Simulation summary

r2SCAN meta-GGA predicts that MoP₂ (space group P6₃/mmc) has a density of 5.31 g/cm³, an energy above competing phases of 32 meV/atom and a cohesive energy of 4.66 eV/atom. r2SCAN+rVV10 gives La₂Os₂I (space group P6₃/mmc) a density of 9.09 g/cm³, an energy above competing phases of -40 meV/atom, a cohesive energy of 6.08 eV/atom and a states at Fermi level of 1.18 per eV per atom. r2SCAN meta-GGA gives PrAu₂Si₂ (space group I4/mmm) a density of 10.22 g/cm³, an energy above competing phases of -31 meV/atom and a states at Fermi level of 0.23 per eV per atom. r2SCAN meta-GGA gives Al₂CO (space group Pmc2₁) a density of 3.07 g/cm³, an energy above competing phases of 74 meV/atom and a cohesive energy of 5.84 eV/atom. In the lab, Al2CO (wurtzite type, P63mc) shows a density of 3.09 g/cm³ (X-ray density, x-ray diffraction).